First-principles data

At the ωB97M-V//ωB97X-D3(BJ) level, the gas-phase dissociation BMe2(NiPr2)⁺ → BMe(NiPr2)⁺ + CH3 (remark: not checked against measurements) shows a dissociation energy at 0 K of 1.49 eV.

At the HSE06 hybrid DFT level, Y on Al's site in wurtzite AlN (P63mc) (net spin 1 μB at charge +1 and 0 μB at charge 0) (remark: such barriers missed their lab check, and real ones can be far lower) shows a classical capture barrier from the configuration-coordinate curves (hole capture at charge 0) of 0.13 eV.

According to BEEF-vdW on rev-vdW-DF2 geometries, an ordered monolayer of the phosphonic acid C10H6F17O3P (R-PO(OH)2 → RPO3H* + ½ H2, R = 1H,1H,2H,2H-perfluorodecyl) on bare Ti(0001) (remark: not checked against measurements; r2SCAN+rVV10's magnetism here may be an artefact; a small difference, which magnifies errors; at one density or more, a packing that reacted further is lower, so the layer may not last; at one density or more, without spin, though the layer may be magnetic) has a reaction energy per added molecule (on going from 2.25 to 2.69 per nm², negative if favourable) of -3.8 eV.

At the RPBE-D3//r²SCAN+rVV10 level, SiH2Cl2 on fluorinated anatase TiO2(001) (4.7 terminal F/nm²) (coverage 0.78 per nm², reacted: split into SiH2Cl (on O and Ti) and Cl (on Ti), 1 Si-Cl bond opened) (remark: not checked against measurements; the real surface's reconstruction is left out; other products may be lower) shows a reactive adsorption energy from the gas (negative if exothermic) of -0.40 eV.

According to r²SCAN+rVV10, the band of the Si-O stretch of OH bonded to Si and Y (one mode per cell) at the reacting site after the step Y-O-H* + HfCl4 → Y-O-HfCl3* + HCl (earlier: YCp3 binds at O-H and loses Cp as CpH, then H2O replaces the grafted group's Cp with OH, releasing CpH (twice)) on α-cristobalite SiO2(101) surface with 4.9 single silanol groups per nm² (simulation cell of 1.6 nm²) (remark: one OH had gained or lost an atom beforehand, which the equation doesn't show; the product may have lower forms) has a mean length of the stretching bonds of 1.645 Å, a Cartesian force constant between the bond's two atoms (along the bond) of 23.4 eV/Å² and a share of the named motion in the band of 79 %.

According to HSE06 hybrid DFT, near-interfacial V_O defect containing 2 added H atoms, a-SiO2 on a-InGaZnO4 (in the amorphous SiO2, 5.6 Å away from interface 2) (remark: one site in one model; the passivant doesn't stay bonded at the defect; includes a wider rearrangement of the stack; an unsure charge correction; its depth differs with its charge; not checked against measurements) has a binding energy (positive if bound) relative to 2 separate atoms of interstitial H 4.1 Å into the amorphous SiO2 (Fermi level at the VBM of amorphous InGaZnO4) of 1.69 eV and a binding energy (positive if bound) relative to 2 separate atoms of interstitial H 4.1 Å into the amorphous SiO2 (Fermi level at the CBM of amorphous InGaZnO4) of 1.06 eV.

According to RPBE//rev-vdW-DF2, RhCl(CO)2(a) + BH2(a) → Rh(CO)2(a) + BH2Cl(a) on a Rh(100) surface (remark: only an estimate, as no saddle converged; further bonds break past the saddle) has an activation barrier from the separately adsorbed reactants of 1.04 eV.

At the DD-PBE0 on HSE06 geometries level, a defect pair of an Al substitutional on Ge and a Hf substitutional on Ge in α-quartz GeO2 (charge 0, spin 1/2, about C1 symmetry, nucleus: Ge with 4 O at 1.73 to 1.75 Å, 3.62 Å from the atom with the most spin) (remark: HSE06, which gave the structure, may spread the hole too far; the sign means little, as η is near 1) shows a quadrupole coupling eQVzz/h of ⁷³Ge of 12.4 MHz.

At the DFT (PBEsol) level, the band of the bend of CH bonded to two C and Hf (mixed with the rock of CH3 bonded to N; the 3rd highest in wavenumber of 6 such; 2 modes per cell) at the reacting site after the step Si-H* + HfCp(NMe2)3 → Si-Hf(C5H5)(NMe2)2* + HNMe2 on Si(100)-(2×1), with one H on each dimer atom (1.2 nm² cell) (remark: not checked against measurements; the product may have lower forms) shows an infrared intensity (per cell, field normal to the surface) of 0.4 km/mol.

According to rev-vdW-DF2, substitutional Sn on the Co site at the coincidence-site-lattice interface between Si-terminated CoSi2(111) and bilayer graphene (a single solute atom per 1.10 nm², 3:7 in-plane cell ratio, misoriented by 10.9°, graphene strained 0.1%/0.1%) (remark: not checked against measurements; an idealized interface, with no sites tried inside the graphene) has a segregation energy from a substitutional site in bulk CoSi2 (negative if bound) (most stable site) of -2.59 eV.

At the rev-vdW-DF2 level, solid Y(phen)(acac)3 (molecular crystal, space group P21/c, 4 formula units per primitive cell, hypothetical packing copied from the Er analogue) shows a mean Y-O bond length of 2.326 Å, a mean Y-N bond length of 2.536 Å, a shortest intermolecular O-H contact of 2.22 Å, a shortest intermolecular C-H contact of 2.56 Å, a shortest intermolecular H-H contact of 2.25 Å and a shortest intermolecular Y-C contact of 4.08 Å.

At the r²SCAN on r²SCAN+rVV10 geometries level, a C atom (in C2H7Si; bonded to 3 H and Si; one of 2 alike) of reacted SiHMe3 (split into C2H7Si (on N and Si) and CH3 (on Si)) on clean β-Si3N4(0001) surface (surface coverage 0.67 nm⁻²) (remark: the surface is metastable, as it has a lower form; other products may be lower) shows a Bader charge of C (ground state) of -0.81 e, a Bader charge of C (with the core hole, counting its charge) of -1.43 e, an adsorbate's gain of Bader electrons with the core hole (which overstates the charge transfer) of 0.17 and a range of the initial-state C 1s shifts over the like atoms (highest less lowest) of 0.23 eV.

According to r2SCAN meta-GGA, As_i migration in zinc-blende SZn (F-43m) (path: the lowest for long-range travel, charge -1) (remark: a rival form or path lies close; not checked against measurements) has a migration barrier at a hydrostatic volume change of -1.5% of 0.551 eV, a migration barrier at a hydrostatic volume change of +1.5% of 0.600 eV, a migration barrier at -2% biaxial strain in the (001) plane in the most favourable orientation of 0.479 eV, a migration barrier at +2% biaxial strain in the (001) plane in the most favourable orientation of 0.480 eV, a migration barrier at -1% strain under uniaxial stress along [110] in the most favourable orientation of 0.527 eV and a migration barrier at +1% strain under uniaxial stress along [110] in the most favourable orientation of 0.552 eV.

At the HSE06 hybrid DFT level, a defect pair of a Ca substitutional on Zr and the H interstitial in monoclinic O2Zr (lowest-energy configuration for each charge state) (remark: the pair may not be bound; not checked against measurements) shows a transition level above the valence band top at a hydrostatic volume change of -1.5% (-1/-3) of 4.540 eV, a transition level above the valence band top at a hydrostatic volume change of +1.5% (-1/-3) of 4.475 eV, a transition level above the valence band top at +2% biaxial strain in the (001) plane (-1/-3) of 4.408 eV, a transition level above the valence band top at -1% strain under uniaxial stress along [100] (-1/-3) of 4.532 eV and a transition level above the valence band top at +1% strain under uniaxial stress along [100] (-1/-3) of 4.462 eV.

According to binary-encounter-Bethe (BEB) theory on G0W0 levels//ωB97X-D3(BJ), gaseous AlClBr (name: bromochloroaluminium) (remark: not checked against measurements) has a total electron-impact ionization cross section at 10 eV of 0.146 Å², a total electron-impact ionization cross section at 12 eV of 0.594 Å², a total electron-impact ionization cross section at 15 eV of 2.39 Å², a total electron-impact ionization cross section at 20 eV of 5.30 Å², a total electron-impact ionization cross section at 30 eV of 8.65 Å² and a total electron-impact ionization cross section at 50 eV of 10.8 Å².

According to ωB97M-V/SMD//B3LYP-D4, the intermediate of Si-O bond cleavage by water with H3PO4 as assisting agent in the SiO2 cluster model Si(OH)3-OSi(OH)2F, aqueous phase (3 further explicit waters, etchant at 1 mol/L, associative path; at this point: adduct) has a Si-O Wiberg bond order (bond to the leaving group) of 0.66, an intrinsic atomic orbital charge on the central Si of 1.90 e and an intrinsic atomic orbital charge on the leaving O of -1.02 e.

At the r²SCAN on HSE06 geometries level, the Ni interstitial in corundum (Al2O3) (charge -1, spin 1/2, about C1 symmetry, nucleus: O with 4 Al at 1.79 to 2.15 Å, 2.72 Å from the atom with the most spin) (remark: this charge is never the stable one; in a test radical the isotropic part was over 25% off the all-electron value) shows an isotropic ¹⁷O hyperfine coupling a of -67.8 MHz and an axial ¹⁷O hyperfine coupling b (A∥ = a + 2b) of -3.25 MHz.

At the ωB97M-V/SMD//B3LYP-D4 level, the aqueous oxidation of the Si-Si bond of SiH(OSiH3)(SiH3)-SiH3 (a cluster model of silicon's native oxide) by peracetic acid with HF (3 extra explicit H2O, preassociated etchant at 1 mol/L, multistep oxidation) (remark: this method missed its lab check) shows a Gibbs energy barrier at 25 °C (largest rise from the reactants or any minimum reached first) of 92.1 kJ/mol and a log10 of the Eyring rate per bond in s⁻¹ (25 °C, 1 mol/L of preassociated etchant) of -3.3.

According to B3LYP-D4/C-PCM, the aqueous cleavage of the Si-C bond of SiH-CH2 at a corner of the cage Si4(CH2)6, whose other corners bear H (a cluster model of SiC) by OH⁻ (3 further explicit waters, etchant at 1 mol/L, direct path with no adduct) (remark: this method missed its lab check) has a Gibbs energy rise at 25 °C (between the two points that set ωB97M-V's barrier) of 159.0 kJ/mol.

At the r²SCAN+rVV10//rev-vdW-DF2 level, atomic H adsorbed on Al/Sc-terminated Al3Sc(111) precovered with 3.0 (Cp) per nm² (2.03 nm² cell) (remark: the same calculation in rev-vdW-DF2 missed its lab check on clean surfaces; the surface itself rearranges; may include a further rebuilding of the surface; the clean surface's cell may differ in width) shows a change in adsorption energy from the clean surface (positive if weaker) of 0.12 eV.

At the rev-vdW-DF2 level, an ordered monolayer of the aminosilane C22H49NSi (O-H* + R-SiMe2(NMe2) → O-SiMe2R* + HNMe2, R = octadecyl) on hydroxylated rutile SnO2(110), with 4.7 terminal OH and 4.7 bridging OH per nm² (surface density 2.33 molecules per nm², 1 in each cell) (remark: this kind of calculation missed its lab check; sensitive to the slab's thickness; such changes were mostly too negative) shows a change in work function on coating (the step in the vacuum level, with no band bending) of -0.22 eV.

According to rev-vdW-DF2, an ordered monolayer of the phosphonic acid C2H7O3P (R-PO(OH)2 → RPO3H* + H*, R = ethyl, H* on a surface anion) on clean GaN(10-10) surface (surface density 3.04 molecules per nm², 1 in each cell) (remark: protons moved, so the layer isn't quite the equation's product) has a mean number of bonds to the surface of 2 per molecule and a mean bond length from the molecule's O to the surface's Ga of 1.85 Å.

At the LC-ωPBE-D3(BJ)/SMD//B3LYP-D4 level, HF2⁻ attack on a Hf(OH)3-OHf(OH)3 cluster representing HfO2 with Hf–O bond rupture in aqueous medium (4 additional explicit H₂O, etchant at 1 mol L⁻¹, path starting with binding of the new group at the metal center) (remark: this method missed its lab check; the change with temperature is unreliable; the metal has fewer neighbors than in many solids, so may react far more easily than its film; the metal may hold too few waters; ωB97M-V's barriers on metals are below measured ones; forms with a further bridge, which can be much lower, were left out) shows a log10 of the Eyring rate per bond in s⁻¹ (80 °C, 1 mol/L of etchant) of 4.1.

According to ωB97M-V//ωB97X-D3(BJ), the gas-phase dissociative electron attachment e⁻ + BMe2(CH2Ph) → BMe2 + CH2Ph⁻ (remark: not checked against measurements) has a thermochemical threshold energy at 0 K of 3.11 eV.

At the r²SCAN on r²SCAN+rVV10 geometries level, a surface Zn atom (bonded to 2 F and 3 O; 1.3 Å below the adsorbate-free surface's top heavy atom) beside reacted XeF2 (split into FXe (on O) and F (on Zn)) on fluorinated hexagonal (wurtzite) ZnO(10-10) with a surface F density of 11.9 nm⁻² (surface coverage 0.75 nm⁻²) (remark: the surface is metastable, as it has a lower form; other products may be lower) shows a Bader charge of Zn (ground state) of 1.41 e and a Bader charge of Zn (with the core hole, counting its charge) of 1.99 e.

According to r2SCAN meta-GGA, an O vacancy near the SiO2/strained-Si0.5Ge0.5(001) interface, strain set by Si (at a depth of 0.4 Å in amorphous SiO2 from interface 1, 2-fold coordinated by Si) (remark: one site in one model; the same calculation in HSE06 missed its lab check) has an effective correlation energy U (charge +1) of -2.76 eV.

At the r²SCAN-D4//ωB97X-D3(BJ) level, the gas-phase reaction CoCp(CO)2 + Si(OCH3)(OSiH3)3 → Co(CH3O)(CO)2 + Si(OSiH3)3(cyclo[CHCHCHCHCH]) (second reactant: a molecular model of a methoxy group; surface modeled: silica) (remark: not checked against measurements; a lower saddle may exist) shows a transition-state enthalpy at 298 K (relative to the separated reactants, triplet path, step 2 of 2) of 186.6 kJ/mol.

At the r²SCAN+rVV10 level, a free-standing (-111) film of 6 cation layers cut from monoclinic (P21/c) Hf0.5Zr0.5O2 (Hf and Zr in alternate planes, bare, doped with 1 Ce for Hf per 44 Å² cell, dopants in the second cation layer) (remark: this method missed its lab check) shows a segregation energy from the film's middle (negative if favorable) of -0.029 eV per Ce.

At the PBEsol ΔSCF on r²SCAN+rVV10 geometries level, a C atom (in C5H5; bonded to H and 2 C; C-C 1.41 Å) of reacted NiCp2 (split into C5H5Ni (on N) and C5H5 (on Ti)) on clean TiN(100) (surface coverage 0.86 nm⁻²) (remark: not checked against measurements; other products may be lower) shows a core-level C 1s binding-energy shift (relative to C bonded to 4 H in gaseous CH4, after adding the adsorbate-free surface's work function) of -3.72 eV.

At the DD-RSH-CAM level, the As interstitial in MgSe8Zn7 (F-43m) (alloy with ordered site occupancies) (remark: a lower state may be missing; the guest may have taken a host atom's site; a further charge may be stable; this method missed its lab check) shows a highest stable charge of 3 e.

At the r²SCAN ΔSCF on r²SCAN+rVV10 geometries level, a C atom (bonded to H, O and 2 C) of intact adsorbed iPrOH on bixbyite In2O3 exposing an adsorbate-free (111) plane (surface coverage 0.56 nm⁻²) shows a core-level C 1s binding energy (from the vacuum level of the adsorbate-free surface, calibrated to one measured line) of 292.08 eV.

According to r2SCAN meta-GGA, (111) cleavage through a layer of substitutional La on Ir sites in Ir (Fm-3m) (La at the cleaved surface after relaxation, La areal density 3.91 nm⁻², i.e. 1 per 4 in-plane primitive cells, uncharged cell, interlayer spacing 2.22 Å at the cut) (remark: r2SCAN probably overstates the clean faces' magnetism) has a Bader charge of La of 1.51 e, a shortest La-Ir distance of 2.963 Å and a height of La above the outermost host atom of 1.18 Å.